DFT results

HSE06 gives a 2D sheet of GeSSe (biaxial in-plane strain ε = +1%) a theoretical VBM–CBM gap of 0.9 eV.

PBE+D3(BJ) gives Mo3WSe8 in Pmm2 (+1.5% biaxial strain in the (010) plane, other dimensions held) a theoretical VBM–CBM gap of 0.7 eV.

PBE+D3(BJ) predicts that SnZnO2 in Pm has a theoretical VBM–CBM gap of 0.3 eV.

HSEsol gives In2Al3Sb5 in R3m a theoretical VBM–CBM gap of 1.2 eV.

LDA (VWN) predicts that SnBi2Te4 in R-3m has a theoretical VBM–CBM gap of 0.3 eV.

r²SCAN+rVV10 gives Mg3N in P6_322 a theoretical VBM–CBM gap of 0.0 eV.

LAK predicts that Pb2SnTiO6 in Imm2 has a theoretical VBM–CBM gap of 3.1 eV.

GGA-PBEsol gives SnGeS2 in Cm (+1.5% biaxial strain in the (001) plane) a theoretical VBM–CBM gap of 0.0 eV.

GGA-PBEsol gives Y2GaAlN4 in Imma (Imma order with 62% unlike pairs) a theoretical VBM–CBM gap of 0.0 eV.

GLLB-SC gives SnGeSeTe in Pmn21 (+0.75% uniaxial strain along [100]) a theoretical VBM–CBM gap of 0.6 eV.

GGA-PBE predicts that a 2D sheet of iron diiodide (biaxial in-plane strain ε = -1.2%) has a theoretical VBM–CBM gap of 0.0 eV.

r²SCAN gives PtAu in P-6m2 (uniaxial [0001] strain of -1%) a theoretical VBM–CBM gap of 0.0 eV. Measurements on unstrained Au0.5Pt0.5 (alloy) find a band gap of 0 eV (metallic, no gap).

HSE06@PBE predicts that Cd2SeTe in P3m1 (-1.5% biaxial strain in the (11-20) plane) has a theoretical VBM–CBM gap of 1.0 eV.

PBE0 gives LiBiV4O12 in P-1 (pressure: 2.5 GPa) a theoretical VBM–CBM gap of 3.3 eV.

GGA-PBEsol gives Mg4Zn3O7 in R3m (biaxially strained by -0.5% in the (0001) plane) a theoretical VBM–CBM gap of 2.3 eV.

GGA-PBEsol predicts that Hf2WVO8 in Cmmm (biaxially strained by +2% in the (100) plane) has a theoretical VBM–CBM gap of 0.0 eV.

GGA-PBE predicts that chalcopyrite zinc tin diphosphide has a theoretical VBM–CBM gap of 0.7 eV. As measured, it has a band gap of 1.45 eV (chalcopyrite, 300 K, direct, undoped).

GGA-PBE gives InGa2AlO6 in Cm (+0.75% shear strain between [001] and [010]) a theoretical VBM–CBM gap of 2.1 eV.

PBE+U gives Ge2STe in P4/mmm a theoretical VBM–CBM gap of 0.0 eV.

GGA-PBEsol gives Ti3Ni3Al2 in Pm (biaxially strained by +1% in the (001) plane) a theoretical VBM–CBM gap of 0.0 eV.

GGA-PBE gives InGa2N3 in R3 (biaxially strained by +1.2% in the (0001) plane) a theoretical VBM–CBM gap of 0.7 eV.

LDA+SOC gives InGaS2 in R3m (at the lattice parameters of InGaSe2) a theoretical VBM–CBM gap of 0.3 eV.

GGA-PBEsol gives rutile manganous fluoride in P4_2/mnm (biaxially strained by +1.2% in the (001) plane) (remark: not the ground state; doubtful) a theoretical VBM–CBM gap of 0.8 eV. In the lab, unstrained MnF2 (rutile, P42/mnm) shows a band gap of 9.0 eV.

r²SCAN gives Ti3Nb3C4 in P-3m1 (pressure: 2.5 GPa) a theoretical VBM–CBM gap of 0.0 eV.

LDA gives Hf2ZrS6 in C2/m (biaxially strained by -0.5% in the (001) plane) a theoretical VBM–CBM gap of 0.6 eV.

rev-vdW-DF2 gives CoAgO4 in Amm2 (at the lattice parameters of CoCuO4) a theoretical VBM–CBM gap of 0.0 eV.

HSE06@PBE predicts that quartz (silicon(IV) oxide) in P3_221 (+2.4% biaxial strain in (10-10), no Poisson relaxation) has a theoretical VBM–CBM gap of 7.3 eV. In the lab, unstrained SiO2 (hexagonal, P3121) shows a band gap of 8.9 eV (direct).

GGA-PBEsol predicts that Sr2HfRuO6 in C2/m (+1% biaxial strain in (100), no Poisson relaxation) has a theoretical VBM–CBM gap of 0.0 eV.

HSE06 gives NaTaS3 in R3c a theoretical VBM–CBM gap of 1.4 eV.

TPSS gives IrPt3Si4 in Pm a theoretical VBM–CBM gap of 0.0 eV.

GGA-PBE gives ZrMo3N4 in P-3m1 a theoretical VBM–CBM gap of 0.0 eV.

GLLB-SC predicts that Ge2Si3 in Cm has a theoretical VBM–CBM gap of 0.9 eV.